First-principles data

Heusler FeCo2In [Fm-3m]
functional: DFT-PBEsol
⟨v_F⟩: 5.653 10⁵ m/s
largest atomic spin magnetic moment: 2.793 Bohr magnetons

SrNb3C6 [R3m]
functional: DFT-PBE
formation energy per atom: 0.1 eV/atom